DFT (r2SCAN) gives a Zn atom (bonded to 3 O; to 4 O without the defect; 3.34 Å from the defect) at an O vacancy holding one H (charge +1; as H on metal; the missing O was bonded to 1 In and 2 Zn; nearest metals In at 1.9 Å, Zn at 2.2 Å, Zn at 2.3 Å, Zn at 3.3 Å and In at 4.1 Å) in a-InGaZnO4 (low density, 5.24 g/cc) (remark: such values missed their lab check; a learned potential made the glass; includes a lasting rearrangement of the glass) a ⁶⁷Zn NQCC (C_Q) of 49.4 MHz and a quadrupolar asymmetry parameter ηQ of 0.23.